{"formula": "Cr₂S₆Ta", "sg": "P3̄1m, #162", "xc": "PBEsol+DMFT", "largest local d moment surviving at long times in the paramagnet [μB]": 2.712, "max. d-shell μ_inst [μB]": 3.046}